formula, symmetry, functional, computed bandgap [eV]
InGa6P4Sb3, Cm, HSE06, 0.7